Relaxed structures from a DFT study of the aqueous cleavage of the In-As bond of In(OH)2(H2O)-AsH2 (a cluster model of InAs) by acid hydrolysis with H3O⁺; 1 further explicit water, hydrolysis

They can include metastable forms and fragments. Learned potentials proposed many of the starting structures.

The reactants' complex (1 As, 11 H, 1 In and 5 O atoms, charge +1, singlet), relaxed in B3LYP-D4 in a continuum of water:
18
pbc="F F F"
O -0.969 1.168 1.245
In 0.708 -0.05 1.268
O 1.55 0.968 -0.528
O -0.321 -1.611 -0.028
As 2.485 -0.936 2.908
O -2.169 0.141 -0.87
O -0.189 1.069 -2.493
H -1.395 1.181 2.116
H 2.366 0.561 -0.863
H 0.246 -1.985 -0.723
H -1.078 -1.159 -0.489
H 2.842 -2.05 1.927
H 1.436 -1.797 3.608
H -1.02 0.797 -2.032
H -3.136 0.09 -0.904
H -1.918 0.616 -0.024
H -0.35 1.972 -2.807
H 0.911 1.025 -1.31

The products' complex (1 As, 11 H, 1 In and 5 O atoms, charge +1, singlet), relaxed in B3LYP-D4 in a continuum of water:
18
pbc="F F F"
O -1.724 -0.842 0.509
In 0.062 -1.221 -0.388
O 1.244 -2.781 -0.938
O 0.879 0.67 -1.223
As -0.377 2.665 1.157
O 1.279 -0.703 1.486
O -0.99 -1.418 -2.413
H -1.571 -0.512 1.408
H 1.888 -2.968 -0.238
H 0.568 0.866 -2.124
H 0.593 1.431 -0.661
H -0.09 4.046 1.725
H -1.888 2.825 1.199
H -0.932 -2.307 -2.803
H 1.056 0.173 1.849
H 2.242 -0.689 1.344
H -0.302 1.966 2.507
H -1.937 -1.2 -2.395

An intermediate (1 As, 11 H, 1 In and 5 O atoms, charge +1, singlet), relaxed in B3LYP-D4 in a continuum of water:
18
pbc="F F F"
O -0.988 -0.904 1.341
In 0.579 -0.331 0.108
O 2.514 -0.433 0.789
O 0.756 -2.582 -0.566
As 0.048 0.322 -2.395
O -2.172 1.413 1.845
O 0.278 1.831 0.872
H -1.464 -1.653 0.951
H 2.783 0.44 1.114
H 0.934 -3.181 0.178
H 1.478 -2.737 -1.198
H 0.664 -0.562 -3.436
H 0.486 1.696 -2.798
H -0.645 1.878 1.254
H -1.877 0.463 1.73
H -2.281 1.541 2.799
H -1.408 0.307 -2.749
H 0.315 2.491 0.161

The reactants' complex (1 As, 11 H, 1 In and 5 O atoms, charge +1, singlet), relaxed in B3LYP-D4 in a continuum of water:
18
pbc="F F F"
O -1.375 1.472 -0.588
In 0.021 0.115 0.1
O 1.457 0.979 -1.65
O -1.141 -1.346 -1.417
As 1.756 -1.588 0.993
O 0.831 1.942 1.476
O -1.645 -0.432 1.757
H -1.047 2.372 -0.443
H 2.046 0.298 -2.016
H -0.577 -2.072 -1.731
H -1.455 -0.899 -2.221
H 2.196 -1.964 -0.421
H 0.712 -2.702 1.037
H -2.546 -0.207 1.47
H 1.361 1.623 2.225
H 0.121 2.472 1.875
H -1.672 -1.381 1.963
H 0.956 1.318 -2.41
